r2SCAN+rVV10 predicts that GeAsTe3 (P21/m) has a magnitude of the As quadrupole coupling constant of 24.3 MHz and a maximum arsenic nuclear quadrupole resonance (NQR) frequency of 12.6 MHz.
r2SCAN+rVV10 predicts that C$_4$H$_{16}$N$_2$O$_{10}$ (P$\bar{1}$, No. 2) has a splitting of the top two valence bands of 0.01 eV.
r2SCAN predicts that SrRu$_4$Sn$_6$ (I$\bar{4}$2m, No. 121) has a 4d-projected electron count per Ru site in the occupied bands of 7.6, an occupied Ru 4d band center relative to the Fermi level of -1.89 eV, a 5s-projected electron count per Sn site in the occupied bands of 1.4, an occupied Sn 5s band center relative to the Fermi level of -7.13 eV, a 5p-projected electron count per Sn site in the occupied bands of 2.5 and an occupied Sn 5p band center relative to the Fermi level of -2.65 eV.
r2SCAN predicts that La$_2$Mn$_3$FeSi$_4$ (P$\bar{4}$m2, No. 115) has an elastic constant C$_{11}$ of 179 GPa, an elastic constant C$_{12}$ of 33.0 GPa, an elastic constant C$_{13}$ of 59.1 GPa, an elastic constant C$_{33}$ of 165 GPa, an elastic constant C$_{44}$ of 87.9 GPa and an elastic constant C$_{66}$ of 75.6 GPa.
r2SCAN + spin-orbit coupling predicts that Cs$_2$SeCl$_4$ (I4/mmm, No. 139) has a bandgap (r2SCAN, SOC included) of 2.56 eV.
r2SCAN shifted to the HSE06 gap predicts that Nd3EuO4Cl4 (Pmm2) has a refractive index n along [100] at λ = 589 nm of 2.04, a n (E ∥ b, λ = 589 nm) of 1.99 and a n (E ∥ c, λ = 589 nm) of 1.92.
HSE06 gives La2TeS2 (P-3m1) a computed E$_g$^dir of 3.03 eV, a computed energy gap including spin-orbit interaction of 2.50 eV and a computed lowest direct bandgap including spin-orbit interaction of 2.90 eV.
r2SCAN+rVV10 predicts that In5IBr4 (C2/m) has an electron effective mass m* of 0.36 m_0.
r2SCAN gives Ba2La2MgTi3O12 (R-3m) an atomic volume of 12 Å³ per atom.
HSE06 gives CaUO4 (R-3m) a computed E$_g$^dir of 4.13 eV, a computed energy gap including spin-orbit interaction of 3.61 eV and a computed lowest direct bandgap including spin-orbit interaction of 3.90 eV.
HSE06 gives CsRbTlBi (Imm2, No. 44) a computed bandgap energy of 0.1 eV.
r2SCAN predicts that Rb5NbO4F2 (Amm2) has an electron mass parallel to the b-axis of 0.54 m_0, an electron m* (∥ c) of 0.61 m_0 and a m$_e$* along a of 0.62 m_0.